Relaxed structures from a DFT study of these cases:
- F on N's site with added H near the interface of Si3N4 on the polar faces of GaN
- F on N's site near the interface of Si3N4 on the polar faces of GaN

They can include metastable forms and reference structures, such as a clean host or a free molecule. Learned potentials proposed many of the starting structures, and made any amorphous part.

A periodic cell (FGa75H22N145Si50, charge +3), relaxed in r2SCAN:
293
Lattice="11.4786 0 0 -0.4415 11.4701 0 -0.2932 -0.2245 23.9293" pbc="T T T"
H 7.231 10.369 0.014
N 10.153 1.246 0.44
N 0.001 6.637 0.506
N 9.186 4.407 0.672
N 6.15 4.981 0.721
N 1.68 0.462 0.844
N 6.992 1.985 0.8
N 3.847 2.716 0.804
N 0.737 3.569 0.808
N 5.272 8.133 0.846
N 2.166 8.914 0.762
N 10.532 9.651 0.769
N 4.304 11.117 0.774
N 8.298 7.364 0.912
N 7.417 10.438 1.006
Ga 8.743 2.508 1.229
N 3.043 5.802 1.172
Ga 4.857 6.299 1.249
Ga 1.69 7.135 1.243
Ga 0.378 1.688 1.348
Ga 10.121 7.859 1.322
Ga 9.232 10.999 1.295
Ga 6.522 0.299 1.433
Ga 3.373 0.913 1.435
Ga 5.689 3.183 1.382
Ga 2.533 3.972 1.387
Ga 10.94 4.885 1.398
Ga 7.863 5.562 1.435
Ga 3.901 9.383 1.447
Ga 0.821 10.219 1.364
Ga 7.031 8.653 1.512
Ga 3.02 5.845 3.188
N 0.353 1.764 3.333
N 8.795 2.519 3.261
N 10.972 4.849 3.326
N 4.871 6.346 3.327
N 1.642 7.163 3.279
N 10.1 7.863 3.296
N 0.811 10.147 3.348
N 9.221 10.954 3.287
N 6.529 0.214 3.397
N 3.472 0.97 3.398
N 5.645 3.281 3.356
N 2.558 3.99 3.37
N 7.878 5.561 3.366
N 3.898 9.383 3.401
N 7.01 8.637 3.455
Ga 5.236 8.113 3.809
Ga 7.016 2.017 3.94
Ga 1.675 0.476 3.974
Ga 10.09 1.256 3.98
Ga 3.901 2.756 4.022
Ga 0.795 3.528 3.997
Ga 9.217 4.274 3.97
Ga 6.117 5.032 3.992
Ga -0.061 6.613 3.998
Ga 8.361 7.337 3.988
Ga 2.099 8.886 4.001
Ga 10.525 9.663 3.958
Ga 7.465 10.466 3.981
Ga 4.344 11.194 4.035
H 3.01 5.682 5.166
N 10.091 1.24 5.945
N 7.01 1.99 5.919
N 9.218 4.286 5.924
N 6.13 5.038 5.941
N -0.055 6.586 5.948
N 8.348 7.341 5.938
N 10.517 9.653 5.925
N 7.453 10.437 5.94
N 1.687 0.466 5.955
N 3.901 2.764 5.978
N 0.806 3.517 5.953
F 5.213 8.072 5.95
N 2.118 8.874 5.954
N 4.35 11.171 5.983
N 3.01 5.797 6.169
Ga 6.565 0.227 6.62
Ga 3.43 0.998 6.634
Ga 0.368 1.737 6.635
Ga 8.765 2.504 6.594
Ga 5.685 3.214 6.608
Ga 10.978 4.791 6.606
Ga 7.906 5.548 6.582
Ga 10.135 7.88 6.609
Ga 0.768 10.181 6.632
Ga 9.239 10.949 6.619
Ga 2.533 3.938 6.692
Ga 4.791 6.069 6.739
Ga 1.662 7.125 6.657
Ga 7.261 8.709 6.657
Ga 3.703 9.558 6.704
N 8.759 2.501 8.536
N 5.666 3.245 8.546
N 10.997 4.793 8.546
N 7.881 5.567 8.503
N 10.107 7.907 8.547
N 6.995 8.63 8.514
N 6.548 0.199 8.562
N 3.449 0.968 8.576
N 0.388 1.73 8.597
N 2.575 4.008 8.609
N 4.799 6.293 8.587
N 1.713 7.098 8.567
N 3.892 9.358 8.555
N 0.817 10.149 8.589
N 9.213 10.911 8.566
Ga 9.214 4.298 9.15
Ga 10.086 1.232 9.217
Ga 7 1.988 9.213
Ga 6.158 4.999 9.217
Ga -0.066 6.597 9.174
Ga 8.348 7.34 9.156
Ga 5.238 8.094 9.17
Ga 7.449 10.424 9.226
Ga 4.326 11.165 9.219
Ga 1.703 0.446 9.305
Ga 3.906 2.744 9.265
Ga 0.82 3.507 9.289
Ga 2.989 5.797 9.255
Ga 2.113 8.863 9.277
Ga 10.543 9.686 9.313
N 8.345 7.379 11.047
N 10.062 1.242 11.143
N 9.2 4.344 11.06
N 6.146 4.981 11.136
N -0.059 6.634 11.075
N 5.247 8.052 11.079
N 4.279 11.093 11.128
N 6.996 1.964 11.162
N 3.903 2.751 11.196
N 3.008 5.802 11.169
N 2.152 8.834 11.2
N 7.431 10.397 11.166
N 1.714 0.424 11.264
N 0.826 3.524 11.263
N 10.554 9.744 11.323
Ga 6.478 0.163 11.742
Ga 8.778 2.567 11.719
Ga 10.96 4.867 11.688
Ga 7.878 5.623 11.75
Ga 4.8 6.252 11.734
Ga 7.002 8.591 11.728
Ga 5.671 3.209 11.819
Ga 1.674 7.05 11.848
Ga 10.096 7.901 11.757
Ga 3.937 9.286 11.792
Ga 3.478 0.958 11.899
Ga 0.349 1.703 11.877
Ga 9.129 11.005 11.908
Ga 2.605 4.045 11.958
Ga 0.931 10.105 12.043
H 0.209 1.489 13.406
H 3.689 1.087 13.462
N 6.11 0.003 13.563
N 8.951 2.95 13.561
N 10.797 5.197 13.604
N 8.088 5.775 13.65
N 5.022 6.1 13.614
N 10.004 7.82 13.641
N 6.99 8.279 13.601
N 2.963 4.274 13.812
N 1.408 7.121 13.753
N 4.068 8.682 13.752
N 9.041 -0.019 13.933
N 5.593 3.127 13.883
H -0.011 4.531 14.028
N 1.572 9.809 13.96
H 6.565 3.381 14.105
Si 9.154 4.57 14.106
H 4.27 9.614 14.15
Si 8.409 7.42 14.167
Si 5.505 7.606 14.213
Si -0.212 6.834 14.283
Si 4.567 4.646 14.375
H 0.458 2.649 14.466
Si 2.389 8.33 14.497
H 9.339 10.957 14.493
Si 5.631 1.328 14.614
Si 6.974 11.161 14.628
Si 8.852 1.71 14.724
N 0.559 3.397 15.156
N 7.28 1.36 15.298
Si 2.183 3.897 15.28
Si 0.9 10.594 15.256
N 1.53 0.801 15.505
N 10.676 10.637 15.678
N 9.209 4.317 15.767
N 4.67 0.452 15.911
N 10.111 1.829 15.916
N 3.381 2.731 15.854
N 5.702 7.638 15.917
N 8.477 7.854 15.865
N 6.597 10.16 15.93
N -0.379 6.783 16.024
N 4.724 4.826 16.099
Si 10.625 3.452 16.186
N 2.813 8.035 16.176
Si -0.091 0.796 16.287
Si 3.03 1.168 16.281
H 9.047 5.103 16.383
N 1.963 5.248 16.403
Si 7.047 8.577 16.452
Si 9.813 7.578 16.905
Si 4.383 7.92 16.91
N 1.296 10.02 16.894
Si 5.28 10.851 16.924
Si 4.55 3.332 16.991
H 6.443 2.06 17.076
Si 3.457 5.385 17.208
Si 0.511 5.744 17.159
Si -0.357 10.185 17.298
N 4.257 9.568 17.539
N 11.088 4.202 17.624
Si 2.519 9.165 17.605
N 5.708 2.35 17.728
H 6.813 6.033 17.834
N 2.599 1.339 17.928
N 10.313 8.905 17.948
N -0.135 0.303 18.007
N 9.403 6.425 18.092
N 4.07 6.69 18.108
N 6.869 0.104 18.174
N 3.507 3.994 18.207
N 7.094 8.753 18.161
H 2.042 0.601 18.332
H 8.767 2.128 18.619
N 0.612 6.737 18.596
Si 7.931 5.979 18.789
Si 2.668 2.722 18.928
Si 7.384 10.345 18.885
Si 5.933 1.252 19.146
N 9.647 2.193 19.126
Si 10.073 3.874 19.056
N 8.363 4.413 19.329
N 2.116 8.844 19.341
Si 10.365 0.671 19.41
Si 10.57 6.504 19.373
N 8.986 10.658 19.514
Si 10.12 9.286 19.648
Si 6.505 8.111 19.717
Si 4.282 6.27 19.824
Si 1.615 7.261 19.936
N 4.986 -0.082 19.954
N 1.292 3.018 19.959
N 3.794 2.297 20.132
N 10.933 4.971 20.089
N 5.439 4.895 20.178
N 7.497 6.845 20.248
N 2.573 5.852 20.282
N 9.903 7.761 20.325
N 4.898 7.912 20.282
N 6.644 9.74 20.323
N 6.396 2.456 20.37
Si 7.12 4.015 20.412
N 2.147 0.305 20.507
Si 1.138 4.648 20.599
N -0.023 9.873 20.615
Si 1.719 10.052 20.584
Si 4.895 3.358 20.735
Si 3.779 0.731 20.777
Si 4.785 9.718 20.8
Si 1.133 1.585 21.038
N 10.992 0.927 21.134
H -0.383 10.688 21.128
Si 8.686 7.363 21.459
H 0.175 8.236 21.522
N 0.71 7.366 21.566
N 3.14 9.86 21.689
Si 7.266 10.074 21.914
N 8.366 0.269 22.148
N 7.37 4.281 22.157
N 0.792 4.831 22.327
N 8.199 8.722 22.345
H 7.555 0.824 22.445
N 4.511 3.642 22.402
N 9.535 6.013 22.352
N 5.537 10.126 22.419
N 4.088 0.933 22.459
Si 9.803 1.251 22.466
N 1.673 2.293 22.531
N 10.117 3.028 22.506
H 5.495 6.125 22.561
Si -0.183 6.229 22.594
Si 8.97 4.388 22.811
Si 5.806 4.713 22.88
Si 4.057 10.825 22.936
Si 3.43 2.396 23
Si 0.366 3.343 23.004
H 1.939 8.743 23.669
H 10.162 9.409 23.676
H 7.959 7.308 23.827
H 5.047 8.046 23.76

A periodic cell (FGa75H22N145Si50, charge +2, net moment 1 μB), relaxed in r2SCAN:
293
Lattice="11.4786 0 0 -0.4415 11.4701 0 -0.2932 -0.2245 23.9293" pbc="T T T"
H 7.23 10.261 0.036
N 10.15 1.219 0.441
N 0.018 6.62 0.543
N 9.175 4.391 0.68
N 6.134 4.953 0.738
N 1.676 0.422 0.838
N 6.989 1.942 0.792
N 3.831 2.702 0.829
N 0.746 3.551 0.829
N 3.016 5.756 0.849
N 2.162 8.849 0.835
N 10.531 9.624 0.782
N 4.293 11.078 0.786
N 8.291 7.347 0.935
N 5.254 8.064 0.889
N 7.407 10.381 1.024
Ga 8.732 2.485 1.241
Ga 0.389 1.665 1.349
Ga 4.743 6.22 1.319
Ga 10.123 7.831 1.343
Ga 9.223 10.961 1.307
Ga 6.522 0.256 1.446
Ga 3.363 0.891 1.446
Ga 5.686 3.147 1.39
Ga 2.559 4.051 1.447
Ga 10.938 4.862 1.411
Ga 7.839 5.546 1.447
Ga 1.758 7.029 1.354
Ga 0.83 10.175 1.381
Ga 3.909 9.33 1.491
Ga 6.989 8.598 1.572
N 0.347 1.728 3.328
N 8.789 2.496 3.265
N 10.958 4.825 3.334
N 4.785 6.217 3.267
N 1.687 7.08 3.343
N 10.093 7.84 3.313
N 9.212 10.925 3.293
N 6.527 0.176 3.407
N 3.464 0.93 3.397
N 5.647 3.224 3.352
N 2.55 3.976 3.385
N 7.865 5.54 3.374
N 3.917 9.331 3.439
N 0.812 10.112 3.363
N 6.967 8.585 3.501
Ga 3 5.771 3.946
Ga 5.194 7.969 3.915
Ga 1.672 0.445 3.982
Ga 10.084 1.231 3.981
Ga 7.011 1.979 3.952
Ga 3.891 2.721 4.01
Ga 0.784 3.495 3.986
Ga 9.203 4.258 3.975
Ga 6.097 4.987 3.98
Ga -0.061 6.592 4.006
Ga 8.345 7.318 4.01
Ga 2.114 8.851 4.013
Ga 10.524 9.642 3.968
Ga 7.453 10.422 4.008
Ga 4.339 11.155 4.057
H 4.998 7.293 5.442
N 10.107 1.261 5.947
N 7.016 1.98 5.927
N 0.789 3.511 5.944
N 9.209 4.29 5.93
N 6.132 4.974 5.933
N 2.962 5.768 5.92
N 10.527 9.65 5.936
N 1.677 0.465 5.963
N 3.888 2.781 5.965
N -0.059 6.587 5.957
N 8.34 7.349 5.96
N 2.137 8.88 5.971
N 7.53 10.494 5.957
N 4.311 11.271 6
F 5.435 8.925 6.332
Ga 6.565 0.219 6.608
Ga 3.411 1.042 6.628
Ga 0.375 1.748 6.628
Ga 8.763 2.506 6.584
Ga 5.676 3.206 6.588
Ga 2.535 4.011 6.601
Ga 10.972 4.793 6.589
Ga 7.874 5.549 6.567
Ga 4.729 6.11 6.559
Ga 1.714 7.084 6.6
Ga 10.136 7.874 6.607
Ga 0.782 10.168 6.628
Ga 9.272 10.976 6.617
Ga 7.299 8.764 6.688
Ga 3.704 9.631 6.725
N 8.759 2.504 8.538
N 5.663 3.247 8.541
N 10.992 4.799 8.542
N 7.88 5.575 8.5
N 4.793 6.319 8.478
N 1.72 7.101 8.538
N 6.548 0.2 8.569
N 3.439 0.988 8.585
N 0.392 1.742 8.602
N 2.576 4.034 8.56
N 10.117 7.912 8.554
N 7.042 8.645 8.563
N 3.865 9.393 8.594
N 0.815 10.159 8.597
N 9.227 10.927 8.577
Ga 9.206 4.304 9.131
Ga 6.132 5.029 9.147
Ga -0.051 6.603 9.146
Ga 5.243 8.11 9.107
Ga 10.092 1.245 9.21
Ga 6.997 1.992 9.192
Ga 3.894 2.767 9.226
Ga 0.831 3.525 9.25
Ga 3.013 5.815 9.193
Ga 8.359 7.343 9.154
Ga 7.462 10.434 9.226
Ga 4.32 11.183 9.215
Ga 1.702 0.456 9.297
Ga 2.111 8.865 9.257
Ga 10.546 9.691 9.299
N 5.247 8.053 11.049
N 10.066 1.25 11.146
N 9.197 4.345 11.053
N 6.139 4.996 11.098
N 3.014 5.806 11.145
N -0.056 6.639 11.062
N 8.352 7.377 11.055
N 4.279 11.106 11.135
N 6.994 1.969 11.159
N 3.898 2.761 11.183
N 0.83 3.536 11.248
N 2.143 8.834 11.198
N 7.436 10.405 11.176
N 1.716 0.432 11.276
N 10.556 9.747 11.326
Ga 6.483 0.165 11.728
Ga 8.777 2.57 11.704
Ga 10.956 4.874 11.66
Ga 7.873 5.624 11.724
Ga 4.804 6.263 11.7
Ga 10.098 7.903 11.745
Ga 7 8.592 11.702
Ga 5.673 3.225 11.769
Ga 1.674 7.052 11.823
Ga 3.935 9.285 11.751
Ga 3.484 0.967 11.884
Ga 0.351 1.717 11.865
Ga 2.608 4.052 11.906
Ga 9.135 11.008 11.891
Ga 0.926 10.108 12.025
H 0.212 1.535 13.402
H 3.74 1.122 13.457
N 6.118 -0.009 13.554
N 8.939 2.95 13.556
N 10.782 5.2 13.589
N 8.069 5.773 13.64
N 5.003 6.101 13.602
N 9.998 7.816 13.638
N 6.98 8.279 13.589
N 1.412 7.097 13.749
N 4.059 8.675 13.74
N 2.979 4.253 13.825
N 9.042 -0.015 13.937
N 5.594 3.13 13.882
H -0.03 4.53 14.004
N 1.557 9.791 13.963
H 6.572 3.373 14.085
Si 9.14 4.571 14.091
H 4.261 9.613 14.123
Si 8.399 7.418 14.155
Si 5.495 7.616 14.2
Si -0.223 6.829 14.275
Si 4.604 4.644 14.377
H 0.454 2.669 14.454
Si 2.387 8.323 14.488
H 9.341 10.96 14.491
Si 5.638 1.319 14.582
Si 6.978 11.156 14.622
Si 8.849 1.707 14.713
N 0.545 3.414 15.151
N 7.275 1.359 15.289
Si 2.146 3.938 15.301
Si 0.891 10.584 15.255
N 1.526 0.796 15.494
N 10.669 10.639 15.68
N 9.196 4.325 15.758
N 4.662 0.477 15.893
N 10.107 1.835 15.909
N 3.332 2.771 15.872
N 5.693 7.64 15.908
N 8.467 7.853 15.859
N 6.589 10.162 15.928
N -0.388 6.785 16.021
N 4.73 4.829 16.1
Si 10.607 3.46 16.182
N 2.807 8.032 16.173
Si -0.101 0.797 16.284
Si 3.025 1.167 16.256
H 9.033 5.113 16.371
N 1.956 5.274 16.41
Si 7.039 8.577 16.451
Si 9.802 7.58 16.905
Si 4.378 7.928 16.906
N 1.288 10.019 16.894
Si 5.277 10.862 16.92
Si 4.565 3.346 16.997
H 6.442 2.058 17.073
Si 3.455 5.401 17.212
Si 0.492 5.756 17.167
Si -0.365 10.189 17.303
N 4.244 9.581 17.521
N 11.08 4.206 17.618
Si 2.508 9.162 17.608
N 5.703 2.349 17.72
H 6.811 6.034 17.836
N 2.597 1.349 17.907
N 10.302 8.908 17.945
N -0.134 0.31 18.006
N 9.398 6.427 18.094
N 4.074 6.697 18.108
N 6.853 0.109 18.173
N 3.497 3.989 18.189
N 7.082 8.756 18.159
H 1.987 0.63 18.274
N 0.601 6.743 18.599
H 8.745 2.129 18.65
Si 7.926 5.979 18.795
Si 2.67 2.714 18.937
Si 7.371 10.349 18.887
N 9.647 2.195 19.115
Si 10.063 3.875 19.055
Si 5.912 1.254 19.16
N 8.357 4.412 19.329
N 2.11 8.84 19.337
Si 10.362 0.675 19.42
Si 10.562 6.505 19.384
N 8.979 10.664 19.502
Si 6.504 8.113 19.727
Si 10.108 9.288 19.65
Si 4.281 6.271 19.835
Si 1.606 7.26 19.948
N 4.979 -0.087 19.954
N 1.302 3.016 19.962
N 3.825 2.278 20.102
N 10.931 4.967 20.08
N 5.427 4.884 20.157
N 2.567 5.847 20.269
N 7.496 6.844 20.251
N 9.892 7.763 20.328
N 4.896 7.912 20.282
N 6.642 9.742 20.325
N 6.403 2.456 20.367
Si 7.122 4.016 20.428
N 2.142 0.31 20.492
Si 1.129 4.642 20.614
N -0.028 9.876 20.603
Si 1.715 10.054 20.582
Si 4.898 3.35 20.749
Si 3.775 0.721 20.792
Si 4.78 9.72 20.81
N 10.987 0.923 21.133
Si 1.127 1.582 21.05
H -0.389 10.687 21.122
Si 8.687 7.358 21.48
H 0.167 8.225 21.528
N 0.702 7.356 21.565
N 3.131 9.865 21.679
Si 7.256 10.08 21.926
N 8.359 0.27 22.149
N 7.366 4.282 22.162
N 0.774 4.817 22.324
N 8.193 8.727 22.337
N 4.51 3.623 22.404
N 9.543 6.011 22.364
N 5.525 10.129 22.415
H 7.559 0.811 22.502
N 4.073 0.925 22.469
Si 9.798 1.244 22.494
N 1.671 2.287 22.533
N 10.117 3.019 22.515
H 5.494 6.102 22.555
Si -0.169 6.225 22.646
Si 8.967 4.38 22.831
Si 5.794 4.7 22.919
Si 3.422 2.391 23.037
Si 0.372 3.336 23.035
Si 4.044 10.813 22.959
H 1.933 8.632 23.742
H 10.169 9.383 23.69
H 5.02 7.943 23.802
H 7.938 7.297 23.854

A periodic cell (FGa75H22N145Si50, charge +2, net moment 1 μB), relaxed in r2SCAN:
293
Lattice="11.4786 0 0 -0.4415 11.4701 0 -0.2932 -0.2245 23.9293" pbc="T T T"
H 7.236 10.366 0.009
N 10.15 1.241 0.44
N -0.002 6.635 0.508
N 9.184 4.404 0.672
N 6.15 4.973 0.718
N 1.677 0.457 0.837
N 6.989 1.979 0.795
N 3.844 2.712 0.804
N 0.735 3.565 0.81
N 5.269 8.129 0.83
N 2.159 8.909 0.76
N 10.529 9.648 0.771
N 4.301 11.114 0.769
N 8.295 7.359 0.91
N 7.415 10.433 1.001
Ga 8.737 2.503 1.24
N 3.039 5.798 1.17
Ga 4.857 6.296 1.256
Ga 1.688 7.131 1.258
Ga 10.116 7.857 1.333
Ga 9.229 10.992 1.307
Ga 6.522 0.292 1.441
Ga 3.368 0.907 1.441
Ga 0.376 1.682 1.355
Ga 5.689 3.177 1.39
Ga 2.532 3.971 1.396
Ga 10.937 4.881 1.406
Ga 7.86 5.561 1.443
Ga 3.898 9.376 1.445
Ga 0.819 10.216 1.372
Ga 7.023 8.647 1.515
Ga 3.03 5.845 3.198
N 0.349 1.76 3.334
N 8.791 2.515 3.264
N 10.969 4.845 3.33
N 4.884 6.339 3.289
N 1.643 7.159 3.287
N 10.099 7.859 3.298
N 0.806 10.145 3.349
N 9.217 10.95 3.288
N 6.527 0.207 3.397
N 3.467 0.966 3.398
N 5.643 3.274 3.357
N 2.556 3.987 3.374
N 7.878 5.557 3.368
N 7.009 8.633 3.445
N 3.891 9.381 3.38
Ga 5.231 8.108 3.844
Ga 1.671 0.47 3.984
Ga 10.086 1.249 3.991
Ga 7.011 2.008 3.952
Ga 3.897 2.749 4.031
Ga 0.792 3.523 4.005
Ga 9.212 4.272 3.98
Ga 6.114 5.031 3.994
Ga -0.063 6.611 4.011
Ga 8.358 7.338 4.011
Ga 2.099 8.887 4.016
Ga 10.521 9.66 3.969
Ga 7.462 10.456 4.006
Ga 4.34 11.181 4.035
H 2.969 5.652 5.187
F 4.593 7.873 5.744
N 7.001 1.985 5.925
N 9.209 4.28 5.93
N 6.117 5.031 5.941
N 8.373 7.34 5.947
N 10.51 9.655 5.929
N 1.68 0.466 5.96
N 10.087 1.234 5.952
N 3.894 2.748 5.983
N 0.791 3.503 5.958
N -0.06 6.581 5.955
N 2.072 8.889 5.968
N 7.471 10.442 5.95
N 4.341 11.159 5.982
N 2.972 5.742 6.193
Ga 6.568 0.204 6.612
Ga 3.431 0.978 6.633
Ga 0.358 1.728 6.638
Ga 8.759 2.497 6.594
Ga 5.677 3.215 6.606
Ga 10.97 4.79 6.606
Ga 7.897 5.564 6.575
Ga 10.117 7.884 6.613
Ga 7.078 8.652 6.607
Ga 0.756 10.178 6.637
Ga 9.221 10.931 6.624
Ga 2.519 3.916 6.7
Ga 4.775 6.1 6.719
Ga 1.659 7.119 6.655
Ga 3.722 9.51 6.681
N 8.757 2.498 8.54
N 5.664 3.242 8.548
N 7.88 5.567 8.503
N 7.021 8.637 8.546
N 6.547 0.195 8.563
N 3.448 0.961 8.58
N 0.387 1.727 8.604
N 2.57 3.997 8.621
N 10.995 4.789 8.551
N 4.794 6.289 8.585
N 1.713 7.094 8.57
N 10.116 7.906 8.555
N 3.891 9.35 8.553
N 0.816 10.15 8.599
N 9.219 10.913 8.576
Ga 9.207 4.298 9.145
Ga 8.349 7.349 9.146
Ga 10.085 1.229 9.216
Ga 6.997 1.98 9.206
Ga 6.153 5.003 9.204
Ga 2.993 5.793 9.247
Ga -0.065 6.596 9.171
Ga 5.258 8.094 9.155
Ga 7.455 10.413 9.218
Ga 4.327 11.152 9.206
Ga 1.703 0.443 9.306
Ga 3.905 2.736 9.262
Ga 0.815 3.503 9.291
Ga 2.118 8.86 9.268
Ga 10.543 9.683 9.312
N 8.349 7.372 11.05
N 10.062 1.241 11.147
N 9.198 4.339 11.061
N 6.145 4.979 11.131
N -0.059 6.63 11.078
N 5.247 8.047 11.078
N 4.279 11.088 11.124
N 6.994 1.96 11.162
N 3.903 2.747 11.198
N 3.007 5.797 11.168
N 2.15 8.831 11.2
N 7.433 10.397 11.172
N 1.716 0.424 11.273
N 0.823 3.52 11.269
N 10.555 9.742 11.329
Ga 6.479 0.157 11.734
Ga 8.776 2.563 11.715
Ga 10.957 4.864 11.684
Ga 7.877 5.621 11.743
Ga 4.8 6.251 11.725
Ga 7.003 8.587 11.717
Ga 5.672 3.209 11.809
Ga 1.675 7.046 11.843
Ga 10.095 7.898 11.754
Ga 3.938 9.28 11.779
Ga 3.484 0.954 11.894
Ga 0.348 1.701 11.879
Ga 9.128 11.001 11.9
Ga 2.604 4.042 11.951
Ga 0.93 10.102 12.037
H 0.204 1.488 13.41
H 3.72 1.093 13.463
N 6.106 -0.004 13.559
N 8.947 2.946 13.562
N 10.794 5.195 13.604
N 8.084 5.771 13.649
N 5.018 6.097 13.611
N 10.002 7.817 13.643
N 6.988 8.277 13.599
N 2.959 4.27 13.81
N 1.406 7.117 13.753
N 4.065 8.677 13.752
N 9.035 -0.018 13.939
N 5.588 3.125 13.88
H -0.014 4.529 14.024
N 1.571 9.806 13.962
H 6.56 3.377 14.104
Si 9.151 4.567 14.102
H 4.268 9.611 14.142
Si 8.406 7.416 14.162
Si 5.503 7.603 14.206
Si -0.215 6.831 14.28
Si 4.564 4.643 14.369
H 0.453 2.646 14.463
Si 2.388 8.327 14.492
H 9.332 10.956 14.495
Si 5.618 1.322 14.601
Si 6.968 11.16 14.626
Si 8.844 1.706 14.723
N 0.556 3.391 15.157
N 7.269 1.359 15.295
Si 2.179 3.893 15.276
Si 0.898 10.589 15.256
N 1.525 0.796 15.506
N 10.673 10.633 15.68
N 9.206 4.315 15.766
N 4.663 0.446 15.91
N 10.104 1.826 15.918
N 3.375 2.727 15.853
N 5.699 7.634 15.914
N 8.474 7.851 15.864
N 6.592 10.158 15.929
N -0.381 6.78 16.024
N 4.719 4.822 16.096
Si 10.62 3.449 16.183
N 2.81 8.031 16.176
Si -0.096 0.793 16.285
Si 3.025 1.164 16.28
H 9.048 5.104 16.38
N 1.959 5.245 16.401
Si 7.043 8.574 16.447
Si 9.811 7.576 16.903
Si 4.381 7.916 16.907
N 1.294 10.018 16.897
Si 5.276 10.848 16.921
Si 4.545 3.329 16.987
H 6.434 2.053 17.067
Si 3.454 5.382 17.205
Si 0.508 5.741 17.157
Si -0.359 10.184 17.3
N 4.254 9.564 17.538
N 11.084 4.198 17.622
Si 2.517 9.159 17.604
N 5.703 2.346 17.723
H 6.812 6.029 17.831
N 2.594 1.337 17.928
N 10.311 8.902 17.947
N -0.139 0.301 18.007
N 9.401 6.423 18.091
N 4.067 6.686 18.106
N 6.866 0.102 18.172
N 3.502 3.991 18.204
N 7.091 8.751 18.158
H 2.035 0.601 18.332
H 8.766 2.124 18.614
N 0.61 6.733 18.595
Si 7.928 5.976 18.787
Si 2.664 2.72 18.927
Si 7.38 10.343 18.881
Si 5.929 1.251 19.142
N 9.645 2.19 19.124
Si 10.07 3.871 19.054
N 8.36 4.41 19.326
N 2.112 8.84 19.34
Si 10.363 0.669 19.413
Si 10.568 6.5 19.372
N 8.983 10.655 19.512
Si 10.116 9.283 19.648
Si 6.502 8.11 19.715
Si 4.28 6.266 19.822
N 4.981 -0.083 19.947
Si 1.612 7.258 19.936
N 1.289 3.016 19.958
N 3.793 2.294 20.127
N 10.93 4.967 20.086
N 5.437 4.891 20.17
N 7.495 6.843 20.244
N 2.571 5.849 20.28
N 9.9 7.758 20.323
N 4.896 7.91 20.279
N 6.64 9.739 20.319
N 6.393 2.454 20.364
Si 7.119 4.012 20.412
N 2.142 0.304 20.505
Si 1.133 4.645 20.601
N -0.026 9.871 20.613
Si 1.717 10.05 20.583
Si 4.892 3.355 20.733
Si 3.775 0.729 20.775
Si 4.782 9.718 20.797
Si 1.13 1.583 21.04
N 10.989 0.923 21.134
H -0.386 10.685 21.126
Si 8.684 7.36 21.459
H 0.172 8.231 21.521
N 0.706 7.361 21.565
N 3.137 9.86 21.684
Si 7.262 10.075 21.912
N 8.363 0.269 22.146
N 7.37 4.276 22.154
N 0.787 4.828 22.327
N 9.534 6.009 22.349
N 8.197 8.723 22.334
N 4.51 3.638 22.399
N 5.533 10.129 22.411
H 7.556 0.818 22.464
N 4.085 0.932 22.454
Si 9.801 1.247 22.477
N 1.672 2.292 22.529
N 10.116 3.025 22.506
H 5.498 6.115 22.553
Si -0.185 6.227 22.604
Si 8.968 4.384 22.816
Si 5.807 4.705 22.886
Si 4.054 10.826 22.938
Si 3.429 2.393 23.004
Si 0.365 3.34 23.009
H 5.043 8.038 23.745
H 1.924 8.732 23.667
H 10.162 9.406 23.678
H 7.958 7.294 23.825
